When InPdHfMg (F$\bar{4}$3m) is calculated with r2SCAN meta-GGA, the reflectance dip wavelength is 420 nm and the reflectivity at the dip is 33 %.

We ran r2SCAN+rVV10 on PaKS$_2$ (R$\bar{3}$m) and found that its reflectance dip wavelength is 480 nm and its reflectivity at the dip is 11 %.

We ran r2SCAN meta-GGA on Zr$_4$N (Pm$\bar{3}$m) and found that its reflectance dip wavelength is 470 nm and its reflectivity at the dip is 51 %.

We ran r2SCAN meta-GGA on Sn$_6$Rh$_6$Ca (Immm) and found that its reflectance dip wavelength is 420 nm and its reflectivity at the dip is 43 %.

When Bi$_3$Y$_2$La (P$\bar{3}$m1) is calculated with r2SCAN+rVV10, the reflectance dip wavelength is 530 nm and the reflectivity at the dip is 40 %.

We ran r2SCAN meta-GGA on AlWNb$_6$ (Amm2) and found that its reflectance dip wavelength is 400 nm and its reflectivity at the dip is 51 %.

We ran r2SCAN meta-GGA on Ca$_6$Si$_2$Bi (Immm) and found that its reflectance dip wavelength is 630 nm and its reflectivity at the dip is 39 %.

We ran r2SCAN meta-GGA on Hf$_5$Sc$_3$P$_8$ (R$\bar{3}$m) and found that its reflectance dip wavelength is 630 nm and its reflectivity at the dip is 31 %.